Calculated properties

CoSn2 in I4/mcm, no. 140, inner-shell 2p electrons of Co atoms, reference: CoTe2, in space group 164 by r2SCAN meta-GGA → binding energy from the Fermi level 777.88 eV, binding energy shift -0.18 eV, initial state part of the shift 0.07 eV, screening part of the shift -0.25 eV
Nb3B4 in Immm, no. 71, inner-shell 3d electrons of Nb atoms, reference: niobium, in space group 229 by r2SCAN meta-GGA → binding energy from the Fermi level 203.45 eV, binding energy shift 1.15 eV, initial state part of the shift 1.03 eV, screening part of the shift 0.12 eV
CaNi2Si2 in I4/mmm, Ca 2p core level, reference: calcium, in space group 225 by r2SCAN meta-GGA → binding energy from the Fermi level 344.70 eV, binding energy shift -1.50 eV, initial state part of the shift -2.12 eV, screening part of the shift 0.62 eV
Ti3NbN4 in Pm-3m, no. 221, inner-shell 2p electrons of Ti atoms, reference: titanium, in space group 194 by r2SCAN meta-GGA → binding energy from the Fermi level 454.75 eV, binding energy shift 0.95 eV, initial state part of the shift 1.15 eV, screening part of the shift -0.20 eV
Nb5B6 in Cmmm, no. 65, inner-shell 1s electrons of B atoms, reference: ZrB2, in space group 191 by r2SCAN meta-GGA → binding energy from the Fermi level 188.07 eV, binding energy shift 0.17 eV, initial state part of the shift 0.33 eV, screening part of the shift -0.16 eV
rutile MoO2 in P42/mnm, O 1s core level by r2SCAN+U → binding energy from the Fermi level 529.27 eV
Ta2Te3 in C2/m, no. 12, inner-shell 4f electrons of Ta atoms, reference: tantalum, in space group 229 by r2SCAN meta-GGA → binding energy from the Fermi level 22.65 eV, binding energy shift 1.05 eV, initial state part of the shift 1.09 eV, screening part of the shift -0.04 eV
Ti5Al2C3 in R-3m, C 1s core level, reference: graphite, in space group 194 by r2SCAN meta-GGA → binding energy from the Fermi level 281.57 eV, binding energy shift -2.83 eV, initial state part of the shift -1.62 eV, screening part of the shift -1.20 eV